DFT results

BaYSe2F (space group P4/mmm), (001) in-plane biaxial strain of -2% / r2SCAN / ε(0): 23.2
PbMg4Se5 (space group Imm2), in the unit cell of PbCd4Se5 / r2SCAN / ε(0): 8.6
RbKCa2Sb2 (space group P4mm) / r2SCAN / ε(0): 11.6
LaGaOSe2 (space group Pbcm) / r2SCAN / ε(0): 20.9